Simulation summary

compound, space group, functional, result
Ba5Pt2O9(O2), C2/c, DFT-HSE06, calculated energy gap 1.07 eV
BaCaGa2, Cmcm, DFT-r2SCAN, avg. Bader charge (Ba) 1.05 e; avg. Bader charge (Ca) 0.72 e; avg. Bader charge (Ga) -0.88 e
AgYBaS₃, "C2/m, #12", r2SCAN+rVV10, bulk-to-shear modulus ratio 2.05; longitudinal sound velocity v_L 4.65 km s⁻¹; speed of sound (transverse waves) 2.53 km s⁻¹; mean acoustic wave velocity 2.82 km s⁻¹; Debye temp. 289 K; amorphous limit of the lattice thermal conductivity 0.64 W/(m·K)
WP₄O₁₃, "P1̄, #2", r2SCAN+rVV10, linear pressure coefficient of E_g -27.3 meV/GPa; calculated volume deformation potential of the band gap a_V 0.63 eV; calculated direct-gap volume deformation potential a_V 0.61 eV; bulk modulus B 22.9 GPa
C10H14B2CdCl4N2O4, P-1, r2SCAN+rVV10, Cl 3p orbital occupancy per atom 5.7; barycentre of the filled part of the Cl 3p band referenced to the valence band edge E_v -0.96 eV
Sc2NS, P63/mmc, DFT-r2SCAN, density of states at the Fermi level 0.42 per eV per atom
Pd3ZnIn3, R-3m, DFT-r2SCAN, Pd 4d orbital occupancy per atom 9.4; occupied Pd 4d band centre relative to E_F -3.46 eV; Zn 3d orbital occupancy per atom 10; occupied Zn 3d band centre relative to E_F -7.51 eV; In 5s orbital occupancy per atom 1.1; occupied In 5s band centre relative to E_F -6.41 eV
CrKP₂Se₂S₅, "C2, #5", r2SCAN+rVV10, magnetic moment 0.00 Bohr magnetons per atom